| formula | space group | case | method | remark | highest Γ-point phonon frequency [1/cm] |
|---|---|---|---|---|---|
| ordered Mg<sub>0.4</sub>Cd<sub>0.4</sub>Hg<sub>0.2</sub>Te | R3m, No. 160 | under biaxial strain of -2.4% in the (0001) plane | PBEsol | without LO-TO splitting | 279 |
| Pd<sub>2</sub>NiNb<sub>3</sub>Ti<sub>6</sub> | Cmmm, No. 65 | +2.25% shear, axes [100] and [001] | PET-OMat-S (machine-learned potential) | without LO-TO splitting | 253 |
| MgZn3Se2Te2 | P3m1 | -1.2% biaxial strain in the (0001) plane | HSE06 | without LO-TO splitting | 309 |
| CdLi<sub>2</sub>I<sub>4</sub> | P-42m, No. 111 | under biaxial strain of +2.4% in the (001) plane | PBEsol | without LO-TO splitting | 305 |
| SnZnNa<sub>2</sub>Cl<sub>6</sub> | R3, No. 146 | at the lattice parameters of Na<sub>2</sub>CdSnCl<sub>6</sub> | PBEsol | without LO-TO splitting | 247 |
| Al<sub>2</sub>PdCuSc<sub>2</sub> | C2/m, No. 12 | - | r2SCAN | without LO-TO splitting | 422 |
| chalcopyrite MgSiP<sub>2</sub> | I-42d, No. 122 | - | r2SCAN | without LO-TO splitting | 481 |
| CdHg4Se3Te2 | Imm2 | +1.6% biaxial strain in the (001) plane, other dimensions held | Stillinger-Weber (force field) | without LO-TO splitting | 225 |